Calculated properties

Q: What does RPBE-D3(0) on r2SCAN+rVV10 geometries give for one N2 molecule on free-standing graphene with a divacancy (remark: r2SCAN+rVV10 missed its lab check on the few such cases measured; the molecule can also react with the sheet)?
A: The adsorption energy E<sub>ads</sub> in the physisorbed state (negative when bound) is -0.111 eV.

Q: What does BEEF-vdW on rescaled rev-vdW-DF2 geometries give for atomic O on the N-terminated ε-TaN(10-11) surface (1.2 O atoms/nm², most stable site) (remark: the same calculation in rev-vdW-DF2 missed its lab check on pure metals)?
A: The adsorption energy of O relative to H<sub>2</sub>O(g) − H<sub>2</sub>(g) (negative = exothermic) is -2.26 eV.